DFT results

crystal & space group & theory & remark & ΔH$_{mix}$ relative to InGa$_{3}$PSb$_{3}$ (R3m) and InGa$_{3}$PBi$_{3}$ (R3m) [meV/atom] \\
\hline
InGa$_{3}$PBiSb$_{2}$ & #8 & DFT (r2SCAN) & doubtful: it includes the strain energy of another functional's geometry & 4.148 \\